Calculated properties

Compound	Case	Theory	Remark	Result
adsorbate-free Mo(110)	band of the rock of CH3 bonded to three Mo (the higher in wavenumber of 2 such; one mode per cell) at the reacting site after the step OMe* → O* + CH3* (earlier: OMe is adsorbed alone), 1.1 nm² surface cell	PBEsol	such values missed their lab check in r2SCAN+rVV10; the product may have lower forms	harmonic frequency 679 cm^-1
gas-phase oxidative addition Cu(hfac) + SiH2Cl2 → CuH(SiHCl2)(hfac)	hfac: hexafluoroacetylacetonate	PBE0-D3(BJ) on a saddle from the learned potential OrbMol-v2	not checked against measurements; DFT didn't confirm this saddle	triplet TS2 electronic energy versus separated reactants, 2-step path 182.9 kJ/mol
tetragonal (P42/nmc) HfO₂ with N on 3.12% and F on 3.12% of the anion sites	no external stress, supercell composition Hf₃₂O₆₀N₂F₂	r2SCAN	the same calculation in r2SCAN+rVV10 missed its lab check; the tetragonal cell is distorted, and is tetragonal only on average	ΔE relative to the polar Pca2_1 phase 65.5 meV per formula unit
4H-silicon carbide	Ge_Si–Fᵢ pair, 4H polytype, charge -1, on the Si site with 4 C at 1.88 to 1.89 Å, atom: C with 3 Si at 1.83 to 1.93 Å, 1 Ge at 1.98 Å and 1 F at 2.27 Å, 2.0 Å from the defect	r2SCAN ΔSCF	such values missed their lab check	C 1s XPS chemical shift vs. the equivalent site in the defect-free crystal -0.57 eV; ΔE_B(C 1s) relative to the perfect-crystal C site average -0.59 eV; C 1s initial-state CLS vs. the equivalent site in defect-free bulk -0.44 eV; screening contribution to the C 1s binding-energy shift with respect to the corresponding site in the pristine crystal -0.13 eV
reaction Ru(Me-amd)2(CO)2* → Ru(Me-amd)2(CO)* + CO* on Ru(0001) precovered with 23.9 B per nm²	1.59 nm² cell, Me-amd: N,N'-dimethylacetamidinate	rev-vdW-DF2	this method missed its lab check on clean surfaces' barriers; the barrier may be too high, as the path starts above the reactants' lowest state; the surface itself rearranges; the search may have missed a lower arrangement of the layer	TS energy vs. gas-phase reactant 0.01 eV
gaseous SiCl3(OPh)	name: trichloro(phenoxy)silane	binary-encounter-Bethe (BEB) theory on Hartree-Fock orbitals with an ωB97M-V threshold	this method missed its lab check	maximum of the total ionization cross section σ_ion(E) for electron collisions 23.9 Å²
amorphous In-Ga oxide (In:Ga = 1:5)	Ga atom (bonded to 4 O; 2.88 Å from the defect) at an O vacancy (charge +2; the missing O was bonded to 2 Ga; nearest metals Ga at 2.7 Å, Ga at 2.7 Å, Ga at 2.9 Å, Ga at 2.9 Å and Ga at 3.4 Å)	r2SCAN	such values missed their lab check; a learned potential made the glass; includes a lasting rearrangement of the glass	quadrupole interaction constant C_Q of the ⁷¹Ga nucleus -24.0 MHz; quadrupolar asymmetry parameter η_Q 0.54
reactant complex of the gas-phase ligand exchange Ti(N(CH3)2)2Cl2 + AlH3 → TiH(N(CH3)2)2Cl + AlH2Cl	singlet spin state	r2SCAN-D4//ωB97X-D3(BJ)	not checked against measurements	298 K enthalpy referenced to the isolated reactants -131.8 kJ/mol